First-principles data

PBEsol gives orthorhombic Al5P3Se3 (Pmm2) a bulk modulus of 57 GPa. PBEsol gives HfZr4Cu (P4/mmm) a bulk modulus of 107 GPa. MACE-MPA-0 (machine-learned potential) predicts that trigonal Zr2CN4 (P-3m1) has a bulk modulus of 126 GPa. PBEsol gives tetragonal ZrTaPt (P4/nmm) a bulk modulus of 170 GPa. r²SCAN predicts that Ag2Zn2TeO6 (C2/m) has a bulk modulus of 77 GPa. PET-MAD-S 1.6 (machine-learned potential) predicts that monoclinic ordered Mg0.25Zn0.5Cd0.25Te (Pm) has a bulk modulus of 41 GPa. SevenNet-0 (machine-learned potential) gives tetragonal BaAuIn2Ge (I4mm) a bulk modulus of 39 GPa. PBEsol predicts that orthorhombic Sr2MnO3 (Immm) has a bulk modulus of 101 GPa. PET-OMAD-S (machine-learned potential) predicts that tetragonal InAl2P2As (I-4m2) has a bulk modulus of 71 GPa. PET-OMAD-S (machine-learned potential) predicts that trigonal NaScTe2 (P-3m1) has a bulk modulus of 34 GPa. PET-MAD-S 1.6 (machine-learned potential) predicts that MgAgP (P4/nmm) has a bulk modulus of 84 GPa. PET-MAD-S 1.6+D3(BJ) (machine-learned potential) gives tetragonal BeZnSn2N4 (I-4) a bulk modulus of 160 GPa.